When Al1 La2 O6 Sc1 (P2₁/c, No. 14) is calculated with r²SCAN, the heat of formation is -3.7 eV/atom.
When Ni2 O5 Zr1 (P2₁/c, No. 14) is calculated with r2SCAN+U, the heat of formation is -1.9 eV/atom.